First-principles data

| Compound | Theory | Remark | Result |
|---|---|---|---|
| film of trigonal SrZn2As2(0001) on cubic AlAs(111)B, fit 3 | r²SCAN+rVV10 | - | work of separation 1.31 J/m²; shortest distance across 2.41 Å; interface dipole -0.134 eV |
| R-3c LaAlO3(11-20) on Cc Cu2GeS3(010) | r²SCAN+rVV10 | - | work of separation 1.20 J/m²; shortest distance across 1.85 Å; interface dipole -1.73 eV |
| film of high-temperature BaGeO3(001) on hexagonal InN(10-10) | r²SCAN+rVV10 | - | work of separation 1.37 J/m²; shortest distance across 2.16 Å; interface dipole -1.70 eV |
| Cu(111)/S-terminated Ti2SC(0001) stack | r²SCAN+rVV10 | - | work of separation 1.89 J/m²; work of adhesion (at most twice the metal's surface energy) 1.89 J/m²; contact angle 88.8 degrees; spacing 2.12 Å |
| film of rhombohedral ZnPdF6(01-12) on hexagonal ZnO(10-10) | r²SCAN+rVV10 | - | work of separation 0.772 J/m²; shortest distance across 1.98 Å; interface dipole 1.51 eV |
| Fm-3m TiN(100) on P63/mmc GaS(0001) | r²SCAN+rVV10 | this method failed a lab check: work of separation | work of separation 0.647 J/m² |
| film of tetragonal ZnF2(101) on tetragonal SnO2(101), fit 3 | r²SCAN+rVV10 | - | work of separation 2.58 J/m²; shortest distance across 1.96 Å; interface dipole -0.203 eV |
| film of rhombohedral Ca2Pt3O8(0001) on trigonal SnS2(0001) | r²SCAN+rVV10 | - | work of separation 0.450 J/m²; shortest distance across 3.11 Å; interface dipole -1.62 eV |